* zircon-type lanthanum(III) phosphate, temperature: 300: r2SCAN meta-GGA share of the heat-carrying phonons' scattering that is by four-phonon collisions at 300 K by the Boltzmann equation in r2SCAN 7 %, free path beyond which half of the heat is carried at 300 K by the Boltzmann equation in r2SCAN 44.6 nm